formula & symmetry & case & theory & result \\
\hline
Pb4SSeTe2 & C2/m & (010) surface, 11.0 Å film & r²SCAN & EA 4.17 eV \\
In2GaTe2Se & P3m1 & (11-20) surface, 4.2 Å film & r²SCAN & near-Fermi-level density of states (DOS, window half-width ≈ 0.2 eV) 0.242 states/eV per atom \\